DFT results

Crystal; Symmetry; Case; Theory; Remark; Result; experiment
TiTaAl6; Cmmm, orthorhombic; -; PET-OMAD-S (machine-learned potential); -; "shear modulus (Hill average) 87.75 GPa; Young's modulus (Hill average) 209.1 GPa; Poisson's ratio (Hill average) 0.192; longitudinal speed of sound in a polycrystal 6.648 km/s; transverse speed of sound in a polycrystal 4.106 km/s; elastic Debye temperature 539.8 K"; -
titanium (Ti); Fm-3m, cubic; -; DFT (PBEsol); -; "density of states within about 0.2 eV of the Fermi level 1.641 states/eV per atom; mean Fermi velocity 3.581 10⁵ m/s; energy relative to the hcp structure 56.97 meV/atom"; -
diantimony tritelluride (Sb2Te3); -; sheet, -0.8% uniaxial strain along the shortest lattice vector; PET-OMat-S (machine-learned potential); -; lowest optical phonon at the zone centre (negative if imaginary) 44.52 cm⁻¹; -
zinc silicon diarsenide (ZnSiAs2); R3m, rhombohedral; -; revPBE; doubtful: it includes the strain energy of another functional's geometry; energy of formation -0.10 eV/atom; ZnSiAs2 (I-42d): formation enthalpy = -92.9 kJ/mol